Simulation summary

According to DFT (r2SCAN), rhombohedral OZr3(0001) surface (R32) (slab: large) has an adsorption energy E_ads of F at the r2SCAN level of -3.054 eV. At the DFT (r2SCAN) level, monoclinic Hf2Si4Ti3(100) surface (P21/c) shows an adsorption energy E_ads of F at the r2SCAN level of -2.226 eV. At the DFT (r2SCAN) level, Cu3Al (Pmmn) (remark: −1.01 eV on another face) shows an adsorption energy E_ads of F at the r2SCAN level of -0.62 eV. According to DFT (r2SCAN), tetragonal B2Hf2Ru5Ta (P4/mbm) has an adsorption energy E_ads of F at the r2SCAN level of -2.679 eV. At the DFT (r2SCAN) level, the (111) surface of ZrCo4Al (F-43m) shows an adsorption energy E_ads of F at the r2SCAN level of -1.646 eV. At the DFT (r2SCAN) level, the (100) facet of titanium nitride (TiN) shows an adsorption energy E_ads of F at the r2SCAN level of -1.659 eV. At the DFT (r2SCAN) level, D03 TaW3(110) surface (slab: large) shows an adsorption energy E_ads of F at the r2SCAN level of -1.552 eV. At the DFT (r2SCAN) level, the (011) surface of HfTi2N2 (Immm) (slab: large) shows an adsorption energy E_ads of F at the r2SCAN level of -3.24 eV. According to DFT (r2SCAN), tetragonal CuSb3Ti2(001) surface (P-4m2) (slab: large) has an adsorption energy E_ads of F at the r2SCAN level of -0.843 eV. At the DFT (r2SCAN) level, cubic Co4HoTb(111) surface (F-43m) shows an adsorption energy E_ads of F at the r2SCAN level of -2.875 eV. According to DFT (r2SCAN), the (110) surface of Hf2TiN3 (I4/mmm) (slab: large) has an adsorption energy E_ads of F at the r2SCAN level of -2.739 eV. According to DFT (r2SCAN), the (110) surface of Fe8Al (I4/mmm) has an adsorption energy E_ads of F at the r2SCAN level of -1.438 eV.